Hg2Te2SeS3 (Cm)
functional: HSE06+D3
remark: doubtful: the cell and its end members may not have kept one structure
excess enthalpy over a mechanical mixture of C2/m HgTeSe2 and C2/m HgTeS2: 3.714 meV atom⁻¹

Hg2Te2Se3S (Cm)
functional: r²SCAN+D4
remark: doubtful: it includes the strain energy of another functional's geometry
excess enthalpy over a mechanical mixture of C2/m HgTeSe2 and C2/m HgTeS2: 4.002 meV atom⁻¹